Computed values

HSE03 run on Sn2Ge6TeSSe6 in Cm (remark: doubtful: it includes the strain energy of another functional's geometry) finished: energy of mixing from SnGe3SSe3 and SnGe3TeSe3 in the Pm structure = 1.401 meV/atom